Compound & Space group & Method & Result \\
\hline
HfCuSi & Pnma & r²SCAN & density 9.98 g/cm³; energy above competing phases -37 meV/atom; cohesive energy 5.61 eV/atom; states at Fermi level 0.39 per eV per atom \\
Mn$_5$SiB$_2$ & I4/mcm, #140 & r²SCAN & density 6.64 g/cm³; energy above competing phases 28 meV/atom; cohesive energy 4.50 eV/atom; states at Fermi level 0.52 per eV per atom \\
LaYMn$_4$Si$_4$ & P4/mmm, #123 & r²SCAN & density 5.26 g/cm³; energy above competing phases 4 meV/atom; cohesive energy 4.59 eV/atom; states at Fermi level 0.53 per eV per atom \\
Mn$_2$Pt$_5$Ga & Cmmm, #65 & r²SCAN & density 16.11 g/cm³; energy above competing phases -30 meV/atom; cohesive energy 5.37 eV/atom; states at Fermi level 0.28 per eV per atom \\
Ca5Bi2Te2S6 & P-3m1 & r2SCAN+rVV10 & density 4.55 g/cm³; energy above competing phases 22 meV/atom; cohesive energy 4.39 eV/atom \\
BaIn2 & Imma & r²SCAN & density 6.23 g/cm³; energy above competing phases -74 meV/atom; cohesive energy 2.93 eV/atom; states at Fermi level 0.19 per eV per atom \\
Ge$_7$SiTe$_8$ & Fm$\bar{3}$m, #225 & r2SCAN+rVV10 & density 6.23 g/cm³; energy above competing phases 85 meV/atom; cohesive energy 3.32 eV/atom \\
Sr$_2$Se$_3$ & P$\bar{1}$, #2 & r2SCAN+rVV10 & density 4.61 g/cm³; energy above competing phases 112 meV/atom; cohesive energy 4.20 eV/atom \\